Calculated properties

Q: What does WC give for ScTiCo4 (F-43m)?
A: The density of states N(E) averaged over approximately EF ± 0.2 eV is 1.075 states/eV per atom.

Task: estimate the rev-vdW-DF2 result for TaSnS2Se2 (P3m1).
Answer: density of states N(E) averaged over approximately EF ± 0.2 eV 0.359 states/eV per atom

Task: estimate the PBE result for CdIn2SnO6 (P-6m2) (on the lattice of CdIn2GeO6).
Answer: density of states N(E) averaged over approximately EF ± 0.2 eV 0.106 states/eV per atom

Task: estimate the PBE result for CrVSe2Te2 (P-6m2).
Answer: density of states N(E) averaged over approximately EF ± 0.2 eV 0.848 states/eV per atom, spin polarization near the Fermi level -16.90 % and largest single-site spin moment (m_max) 1.642 μB

In experiments on Mn4N (Pm-3m), the ordered moment is 0.9 μB (for Mn, face-centre Mn site, antiparallel to corner Mn).
Task: estimate the PBE+D2 result for Mn4N (Pm-3m) (remark: doubtful).
Answer: density of states N(E) averaged over approximately EF ± 0.2 eV 0.986 states/eV per atom, spin polarization near the Fermi level 58.03 % and largest single-site spin moment (m_max) 2.660 μB

Task: estimate the r2SCAN result for TiPt2NiSi4 (Pm) (+2% uniaxial strain along [010]).
Answer: density of states N(E) averaged over approximately EF ± 0.2 eV 0.498 states/eV per atom

Task: estimate the PBE result for Pd (Fm-3m).
Answer: density of states N(E) averaged over approximately EF ± 0.2 eV 2.105 states/eV per atom and average band velocity magnitude at EF 2.918 10⁵ m/s

Task: estimate the PBE result for In3O4Br (P4/mmm) (remark: doubtful).
Answer: density of states N(E) averaged over approximately EF ± 0.2 eV 0.037 states/eV per atom

Task: estimate the LDA result for Fe2PtNi (Pmmm) (+3% biaxial strain in the (001) plane, other dimensions held).
Answer: density of states N(E) averaged over approximately EF ± 0.2 eV 0.728 states/eV per atom, average band velocity magnitude at EF 3.668 10⁵ m/s, spin polarization near the Fermi level -44.82 % and largest single-site spin moment (m_max) 2.690 μB

Task: estimate the r2SCAN result for EuZrO2Cl2 (P4mm) (remark: doubtful).
Answer: density of states N(E) averaged over approximately EF ± 0.2 eV 0.460 states/eV per atom and spin polarization near the Fermi level 81.56 %

Q: What does RPBE give for Ti2HfCN2 (I4/mmm)?
A: The density of states N(E) averaged over approximately EF ± 0.2 eV is 0.370 states/eV per atom.

Q: What does PW91 give for Ag5CuSn2 (Pmm2)?
A: The density of states N(E) averaged over approximately EF ± 0.2 eV is 0.291 states/eV per atom.